Calculated properties

Cs3NbF8 in I-42m, #121 | r2SCAN meta-GGA | optical permittivity ε_opt 2.38 | min ω_opt(Γ) 48 cm⁻¹ | highest zone-centre phonon wavenumber with the longitudinal-optical (LO) correction 568 cm⁻¹ | mean polar phonon frequency 72 cm⁻¹